First-principles data

Compound; Space group; System; Functional; Result
Cu3SbS4; Pmn21, orthorhombic; substitutional Cr impurity at the Sb site (Cr_Sb), 1 of 4 replaced; r2SCAN; "lattice constant a 7.470 Å; lattice constant b 6.489 Å; lattice constant c 6.237 Å; mean distance from the doped site to its 4 nearest neighbours 2.236 Å; change in volume per atom -2.353 %"
La2Pd4As3Te; C222; Si substituting for As (5-fold site), 1 in 9; PBEsol; "lattice constant a 6.368 Å; lattice constant b 6.357 Å; lattice constant c 9.900 Å; mean distance from the doped site to its 5 nearest neighbours 2.397 Å; change in volume per atom -0.317 %"
Ga7Te10; R32, rhombohedral; substitutional Si impurity at the Te site (Si_Te) (site 5 of 5), 1 of 20 replaced; HSE06; "lattice constant a 14.47 Å; lattice constant c 18.13 Å; mean distance from the doped site to its 3 nearest neighbours 2.414 Å; change in volume per atom 0.179 %"
TiGeSi2O8; Pm, monoclinic; substitutional Al impurity at the Ge site (Al_Ge), 1 of 4 replaced; r2SCAN; "lattice constant a 4.336 Å; lattice constant b 2.784 Å; lattice constant c 8.761 Å; mean distance from the doped site to its 6 nearest neighbours 1.883 Å; change in volume per atom -0.197 %"